Simulation summary

formula & case & functional & remark & Ir 4f7/2 BE (vs. E$_{F}$, one-point calibration to experiment) [eV] & binding energy offset of the iridium 4f7/2 photoemission peak from the substrate's own peak [eV] & initial-state contribution to the Ir 4f7/2 core-level shift relative to the substrate peak [eV] & final-state contribution to the Ir 4f7/2 core-level shift relative to the substrate peak [eV] \\
\hline
O-covered Ir(111) (0.25 ML, fcc sites, 2×2) & surface Ir atom (bonded to 9 Ir, and to C of the adsorbate; 1.2 Å below the adsorbate-free surface's top heavy atom; one of 2 alike) beside reacted GaMe3 (split into CH3Ga (on Ir) and 2 × CH3 (on Ir)), surface coverage 0.98 nm⁻² & r²SCAN ΔSCF on r²SCAN+rVV10 geometries & its lab check passed, but had no case like this; other products may be lower & 60.37 & -0.44 & -0.55 & 0.11 \\